Calculated properties

Formula; Symmetry; Theory; Energy of mixing from PtGaGe and PtAlGe in the F-43m structure [meV/atom]
cubic Pt₄Al₃GaGe₄; P4̄3m; AM05; -0.547